Calculated properties

Within PET-MAD-S 1.6 (machine-learned potential), MoWCSi (P3m1, #156) is found to have an enthalpy of formation of -0.14 eV atom⁻¹. MoRu (P-6m2, #187) was studied in DFT-PBEsol, where its electronic DOS in a window of about ±0.2 eV centered on the Fermi energy equals 0.892 states/eV per atom, its average electron speed at the Fermi level equals 5.112 10⁵ m/s, its Voigt–Reuss–Hill shear modulus equals 130.2 GPa, its aggregate Young's modulus Y (VRH) equals 341.9 GPa, its c11 equals 473.7 GPa and its c12 equals 250.7 GPa.